Calculated properties

r2SCAN+rVV10 run on SnNi4SiO8 [F-43m] finished: computed band gap = 1.84 eV
TASK run on B5N4P [I-4], +2.4% axial strain along [001] at fixed cross-section finished: computed band gap = 3.65 eV
hybrid DFT (HSE06) run on Zn2Mg2STe3 [Pmm2], same cell size and shape as Mg2Cd2STe3 finished: computed band gap = 1.86 eV
PBEsol+SOC run on MoPt2-type Pt2W, (001) in-plane biaxial strain of +3% finished: computed band gap = 0.00 eV
hybrid DFT (HSE06) run on RbAuH2I4 [I222] finished: computed band gap = 3.25 eV
SCAN run on Ga3P2As [I-4m2], (001) in-plane biaxial strain of -3% finished: computed band gap = 1.35 eV
r2SCANh+SOC run on ZrHfGe2O8 [Cm] finished: computed band gap = 5.35 eV
GW (G0W0 from r2SCAN) run on GaIn4BP6 [C222], same cell size and shape as In4GaBAs6 finished: computed band gap = 0.74 eV